First-principles data

RPBE ΔSCF on r2SCAN+rVV10 geometries run on clean Rh(111), surface Rh atom (bonded to 9 Rh, and to I of the adsorbate; 0.1 Å above the adsorbate-free surface's top heavy atom; one of 7 alike) beside intact adsorbed TiI4, adsorbed at a surface density of 1.01 × 10¹⁴ per cm² (remark: its lab check passed, but had no case like this; partly dissociated, with a bond stretched by over 18%; at best metastable, as a reacted form is lower) finished: Rh 3d5/2 core-level binding energy relative to EF (calibrated against one experimental peak) = 306.85 eV, ΔBE(Rh 3d5/2) vs. the substrate peak = -0.37 eV